DFT results

compound & space group & case & functional & result \\
\hline
Cs$_2$AgFeF$_6$ & Fm-3m & - & GGA-PBE & volume 18 Å³ per atom \\
Li$_2$LuBe$_2$As$_3$ & R-3m & - & r²SCAN+rVV10 & volume 16 Å³ per atom \\
Ti$_3$Ru$_4$B$_3$ & P6$_3$mc & - & GGA-PBEsol & volume 12 Å³ per atom \\
RbNaZrF$_6$ & Cmcm & - & HSE & computed band gap 9.0 eV \\
LiTaFe$_2$H$_6$ & Fm-3m & non-spin-polarized & r²SCAN & volume 7 Å³ per atom \\
Li$_2$ZrTeO$_6$ & R3 & - & r²SCAN & bulk modulus 134 GPa \\
Zr$_3$Pt$_4$Ge$_4$ & Immm & - & r²SCAN & density 11.80 g/cm³; cohesive energy 5.90 eV/atom; states at Fermi level 0.126 per eV per atom \\
CsK$_3$F$_4$ & C2/m & - & HSE & computed least direct gap 7.75 eV; density 3.15 g/cm³; energy above competing phases 22 meV/atom \\
NaNi$_2$AlO$_6$ & C2/m & - & r²SCAN+rVV10 & density 3.95 g/cm³; energy above competing phases -13 meV/atom; cohesive energy 4.94 eV/atom \\
ScZr2ReCu2 & P-3m1 & - & r²SCAN & volume 17 Å³ per atom \\
ZnS2 & Pa-3 & - & GGA-PBE & energy of formation -0.4 eV per atom \\
Na$_3$Nb$_5$O$_{10}$ & Amm2 & - & r²SCAN & energy of formation -2.6 eV per atom \\
KNiBr$_3$ & Pnma & - & r²SCAN+rVV10 & volume 26 Å³ per atom \\
SrZn$_2$As$_2$ & P-3m1 & - & the RPA on formation and cohesion (on PBEsol's orbitals) & cohesive energy by the RPA 2.63 eV per atom \\
BaFeH8 & I-4m2 & - & r²SCAN & net moment 0.0 μB per atom \\
BC$_2$N & R3m & - & r²SCAN & volume 6 Å³ per atom \\
Ba2LaSc2NbO9 & P-3m1 & - & r²SCAN & energy of formation -3.5 eV per atom \\
Cs$_2$RbHgF$_6$ & Fm-3m & - & r²SCAN & volume 22 Å³ per atom \\
MoSBr & F-43m & - & r²SCAN & density 5.49 g/cm³; energy above competing phases -24 meV/atom; cohesive energy 4.23 eV/atom \\
Na$_2$Ba$_2$SnO$_5$ & P-4m2 & - & r²SCAN & computed least direct gap 2.69 eV \\
KNaAl2S4 & I-4 & - & r²SCAN & electronic permittivity by r2SCAN 3.77 \\
Be6As3P & Ia-3 & - & diffusion Monte Carlo on cohesion (with LDA's fixed nodes) & cohesive energy by diffusion Monte Carlo 3.37 eV per atom \\
CsGaSn2S6 & P1 & - & r²SCAN+rVV10 & net moment 0.0 μB per atom \\
BaCaMnH$_7$ & P-42$_1$m & - & GGA-PBEsol & volume 11 Å³ per atom \\
Ba$_2$La$_2$Co$_4$O$_{11}$ & Pmmm & - & r²SCAN+U & computed band gap 1.2 eV \\
CuBrCl & Cm & - & r²SCAN+rVV10 & net moment 0.0 μB per atom \\
Zn(OH)$_2$·3H$_2$O & P1 & - & r²SCAN+rVV10 & density 2.46 g/cm³; cohesive energy 3.60 eV/atom \\
Ta3VO6 & R-3 & - & GGA-PBE & volume 13 Å³ per atom \\
wurtzite-derived orthorhombic ZnSnN$_2$ & Pna2$_1$ & - & HSE & net moment 0.0 μB per atom \\
CaGeI4 & C2/m & - & G0W0 with spin-orbit coupling & computed band gap 3.5 eV \\
Al$_3$HTe$_4$ & C2 & non-spin-polarized & HSE & computed band gap 1.3 eV \\
Sc3MgNi2Si4 & Cm & - & r²SCAN & density 4.03 g/cm³; energy above competing phases 45 meV/atom; cohesive energy 4.91 eV/atom; states at Fermi level 0.48 per eV per atom \\